Calculated properties

Al5Ga3As4Sb4 [Pm] by SCAN (remark: doubtful: it includes the strain energy of another functional's geometry) → ΔEf -0.30 eV atom⁻¹
ordered Ta0.5Nb0.5PO5 [No. 99] by r²SCAN → ΔEf -2.74 eV atom⁻¹
CoIr3 [No. 221] by PET-OMat-S (machine-learned potential) → ΔEf 0.04 eV atom⁻¹
Ba2PbZn3O6 [C2] by GGA-PBEsol → ΔEf -1.90 eV atom⁻¹
Sc2GaN3 [No. 36] by GGA-PBEsol → ΔEf -1.37 eV atom⁻¹
ordered InAs0.8Sb0.2 [No. 160] by LDA (remark: doubtful: it includes the strain energy of another functional's geometry) → ΔEf -0.17 eV atom⁻¹
TaWCN [No. 8] by GGA-PBE → ΔEf -0.59 eV atom⁻¹
ReWMoO9 [P2/m] by revPBE (remark: doubtful: it includes the strain energy of another functional's geometry) → ΔEf -1.75 eV atom⁻¹
rhombohedral Bi2Se3, ultrathin sheet, 1L by PBEsol+D3(BJ) (remark: doubtful: it includes the strain energy of another functional's geometry) → ΔEf -0.25 eV atom⁻¹
Nb3VO8 [No. 71] by LAK (remark: doubtful: it includes the strain energy of another functional's geometry) → ΔEf -2.79 eV atom⁻¹
ordered Sn0.5Ge0.5Se [No. 11] by rev-vdW-DF2 → ΔEf -0.35 eV atom⁻¹
Sn4Si4C5Ge3 [Pm] by LAK (remark: doubtful: it includes the strain energy of another functional's geometry) → ΔEf 0.54 eV atom⁻¹
ordered GaTe0.125Se0.375S0.5, ultrathin sheet by MS2 (remark: doubtful: it includes the strain energy of another functional's geometry) → ΔEf -0.58 eV atom⁻¹
ordered TiCoSb0.75As0.25 [No. 215] by MACE-MPA-0+D3(BJ) (machine-learned potential) → ΔEf -0.72 eV atom⁻¹
AgCuNiSn [No. 31] by LDA (remark: doubtful: it includes the strain energy of another functional's geometry) → ΔEf 0.07 eV atom⁻¹
ordered Ga0.4Al0.6Sb [No. 44] by PET-OMat-S (machine-learned potential) → ΔEf -0.14 eV atom⁻¹
SnGeS2Se2 [Pm] by vdW-DF-C09 (remark: doubtful: it includes the strain energy of another functional's geometry) → ΔEf -0.35 eV atom⁻¹
Sc3In2AlN6 [No. 12] by SevenNet-0+D3(BJ) (machine-learned potential) → ΔEf -1.20 eV atom⁻¹
ordered PbHf0.5Ti0.5O3 [No. 87] by SevenNet-l3i5 (machine-learned potential) → ΔEf -2.42 eV atom⁻¹
Li2SrPbN2 [No. 69] by PET-OMat-S (machine-learned potential) → ΔEf -0.21 eV atom⁻¹
ordered Hf0.5Ti0.5Si [No. 11] by r²SCAN (remark: doubtful: it includes the strain energy of another functional's geometry) → ΔEf -0.80 eV atom⁻¹
HgZn2Se3 [No. 44] by GGA-PBEsol → ΔEf -0.51 eV atom⁻¹
orthorhombic ZnSiN2 [Pna21] by GGA-PBEsol → ΔEf -0.90 eV atom⁻¹
LaLuO3 [No. 74] by GGA-PBEsol → ΔEf -3.55 eV atom⁻¹
ZnSiPAs [No. 9] by PET-OMat-S (machine-learned potential) → ΔEf -0.26 eV atom⁻¹
AgCrTiS4 [No. 74] by BLYP (remark: doubtful: it includes the strain energy of another functional's geometry) → ΔEf -0.88 eV atom⁻¹
Sn2GeSe6 [No. 148], ultrathin sheet, 1L by PBE+D3(BJ) → ΔEf -0.20 eV atom⁻¹
ZrTi2N3 [I4/mmm] by LDA (remark: doubtful: it includes the strain energy of another functional's geometry) → ΔEf -2.17 eV atom⁻¹
Sn3PtSe7S [No. 8] by GGA-PBEsol → ΔEf -0.37 eV atom⁻¹
Si7GeC3Sn3 [No. 8] by SCAN (remark: doubtful: it includes the strain energy of another functional's geometry) → ΔEf 0.52 eV atom⁻¹
ordered Hf0.6Zr0.4S2 [No. 12] by SevenNet-l3i5+D3(BJ) (machine-learned potential) → ΔEf -1.67 eV atom⁻¹
ZnFeTe2 [No. 164] by PET-OMat-S (machine-learned potential) → ΔEf -0.01 eV atom⁻¹